evGW0@r2SCAN predicts that Ga₄AlInN₆ in Cmmm (-1.6% uniaxial strain along [001]) has a calculated E_g (direct) of 2.353 eV. AM05 gives Ru2NiAl3 in P4/mmm (-0.8% uniaxial strain along [001]) a DOS within ~0.2 eV of E_F of 0.580 states/eV per atom, a strain energy of 0.779 meV atom⁻¹ and a stress along the uniaxial loading direction (positive for tension) of -2.094 GPa. LDA predicts that chalcopyrite copper gallium telluride in I4̄2d (+1.5% uniaxial strain along [100]) has a calculated E_g (direct) of 0.352 eV. Measurements on unstrained CuGaTe2 (chalcopyrite, I-42d) find a band gap of 1.18 eV. HSE06 predicts that BaSr₂CaZr₂Ti₂O₁₂ in R3m has a calculated VBM–CBM gap of 4.1 eV. MGGAC predicts that orthorhombic cesium lead bromide (-2.4% uniaxial strain along [010], other dimensions held) has a strong optical absorption onset E_onset at 10 μm⁻¹ of 4.557 eV, an optical reflectivity at a wavelength of 589 nm of 10.86 %, a RI at 589 nm of 1.983, a k at 589 nm of 0.000, a RI at 193 nm of 1.905 and a k at 193 nm of 1.306. MS2 gives zirconium tritelluride in P4/nmm (remark: doubtful) a DOS within ~0.2 eV of E_F of 0.661 states/eV per atom. PBEsol predicts that Pt₃AuPd₂Cu₆ in I4mm (-1.5% biaxial strain in the (100) plane) (remark: doubtful: the average over energy may be far from the value at the Fermi level itself, and can even change the other way) has a DOS within ~0.4 eV of E_F of 0.792 states/eV per atom. PET-OMAD-S (machine-learned potential) predicts that LaMg₅ in F4̄3m has a formation energy of 0.0 eV atom⁻¹. r2SCAN+D3(BJ) gives SbPSe in P4/nmm a unit-cell parameter a of 3.614 Å, a unit cell dimension c of 10.25 Å, a density ρ of 5.748 g/cc and an average nearest-neighbor distance of 2.752 Å. SevenNet-0+D3(BJ) (machine-learned potential) gives BaSrCuAsO in P1̄ (remark: doubtful: a label or description may not fit the structure that was computed) a total energy minus that of the Pm configuration in which 57% of pairs are unlike of 8.215 meV atom⁻¹. PBEsol predicts that Sn2ZnSSe2 in Cmc21 has a formation energy of -0.5 eV atom⁻¹. r2SCAN gives B2 plutonium monotelluride a formation energy of -1.5 eV atom⁻¹. r2SCAN gives CoAg₂Cu₃Sn₆ in P3m1 a DOS within ~0.4 eV of E_F of 0.409 states/eV per atom. r2SCAN gives BeZrIrAl in F4̄3m a bulk modulus K of 176 GPa. SevenNet-l3i5 (machine-learned potential) predicts that Zr₆NiGe₂ in P6̄2m has a formation energy of -0.6 eV atom⁻¹. HSE06 gives Bi2O2Se in I4/mmm (-1.6% uniaxial strain along [100]) a calculated VBM–CBM gap of 1.1 eV. r2SCAN0 gives rubidium tribromide in R3̄m (on the lattice of KBr3) a calculated E_g (direct) of 4.586 eV. MACE-MPA-0 (machine-learned potential) predicts that Ir₃B₂ in Imma (-0.5% uniaxial strain along [001]) has a strain energy of 0.324 meV atom⁻¹ and a stress along the uniaxial loading direction (positive for tension) of -1.684 GPa. HSE06 predicts that K₂NaYCl₆ in R3̄ has a strong optical absorption onset E_onset at 10 μm⁻¹ of 6.939 eV, an optical reflectivity at a wavelength of 589 nm of 5.617 %, a RI at 589 nm of 1.621, a k at 589 nm of 0.000, a RI at 193 nm of 2.001 and a k at 193 nm of 0.000. SevenNet-l3i5 (machine-learned potential) gives SrHOI in C2/m a wavenumber of the lowest-lying optical phonon at the Brillouin zone centre (negative if imaginary) of 38.02 1/cm. SevenNet-0 (machine-learned potential) predicts that Nb₅Ga₃C in P6₃/mcm has a wavenumber of the lowest-lying optical phonon at the Brillouin zone centre (negative if imaginary) of 54.00 1/cm. PBEsol gives PdPt₃Al₈ in Pm3̄m (remark: doubtful) a DOS within ~0.4 eV of E_F of 0.343 states/eV per atom. r2SCAN predicts that PtSeO₄ in Cmcm (at 5 GPa) has an electron effective mass m* of 0.52 mₑ. PET-OMAD-S (machine-learned potential) predicts that Ga2Sb4P5As in P3m1 has a volume of 28 Å^3/atom.